formula; system; theory; remark; segregation energy at the most stable site, relative to a substitutional site in bulk CoSi (negative = favorable segregation) [eV]
Cl substituting for Si at the coincidence interface of B20 CoSi(001) with TiN(001); one solute atom per 0.77 nm², matched at 4:9 surface cells, rotated by 0°, TiN strained by -2.4% and -2.4%; RPBE; "not checked against measurements; an idealized interface, with no sites tried inside the TiN; the interface was relaxed in a higher electronic state"; -2.89
Ti substituting for Co at the coincidence interface of B20 CoSi(001) with O-terminated α-quartz SiO2(0001); one solute atom per 1.54 nm², matched at 8:7 surface cells, rotated by 0°, SiO2 strained by 2.9% and 1.8%; PBEsol; "not checked against measurements; an idealized interface, with no sites tried inside the SiO2; the partner has distorted; the host has moments that may be an artifact; the interface was relaxed in a higher electronic state"; -3.46